Simulation summary

Calculations on P63/mmc C(0001) on Pmmn Ag3Sn(100) with r2SCAN+rVV10 yield a work of separation of 0.41 J/m², a shortest distance across of 3.35 Å and a contact potential of -0.47 eV.
Calculations on NiAl (110) [Pm-3m] on a NiFe2O4 (100) [Imma] [spinel (110)] substrate with r2SCAN+rVV10 (remark: this method failed a lab check: work of separation) yield a work of separation of 1.89 J/m².
Calculations on CrB4 (001) [Pnnm] on a MoTe2 (0001) [P63/mmc] substrate with r2SCAN+rVV10 (remark: this method failed a lab check: work of separation) yield a work of separation of 0.82 J/m².
With r2SCAN+rVV10, we obtain for GeTe (100) [Fm-3m] on a CdSe (110) [F-43m] substrate a work of separation of 0.46 J/m², a shortest distance across of 2.75 Å and an interface dipole of -0.37 eV.
With r2SCAN+rVV10, we obtain for Ti4O5 (100) [I4/m] on a Ti (0001) [P63/mmc] substrate a work of separation of 3.46 J/m², a shortest distance across of 2.08 Å and a contact potential of -1.94 eV.
With r2SCAN+rVV10, we obtain for P-3m1 Sb2Te(0001) on P63/mmc Nb4AlC3(0001) a work of separation of 2.13 J/m², a shortest distance across of 2.77 Å and a contact potential of -0.34 eV.
Calculations on Pm-3m Fe4N(100) on C2/c Y2MoO6(100) with r2SCAN+rVV10 (remark: this method failed a lab check: work of separation) yield a work of separation of 2.03 J/m².
With r2SCAN+rVV10, we obtain for YScO3 (001) [Pnma] on a Sr2Nb2O7 (010) [Cmc21] substrate a work of separation of 1.36 J/m², a shortest distance across of 2.36 Å and an interface dipole of 0.95 eV.